DFT results

When tetragonal CaZnPb2As4 [I-4, no. 82] is calculated with GGA-PBEsol, the V/N is 29.7 A^3/atom.
We ran HSE on MoGeO2 [C2/m] (-1% biaxial strain in the (010) plane) and found that its lowest zone-center optical phonon frequency (negative if imaginary) is 80.28 cm-1.